Computed values

When fluorine on the phosphorus site (F_P) in ordered In0.5Al0.5P in #115 is calculated with hybrid DFT (HSE06), the distance from the F atom to its nearest neighbour, Al (charge +2) is 1.77 Å, the displacement of the F atom from the lattice site (charge +2) is 0.76 Å, the distance from the F atom to its nearest neighbour, Al (charge 0) is 1.90 Å, the displacement of the F atom from the lattice site (charge 0) is 1.18 Å, the distance from the F atom to its nearest neighbour, Al (charge -2) is 1.70 Å and the displacement of the F atom from the lattice site (charge -2) is 1.14 Å.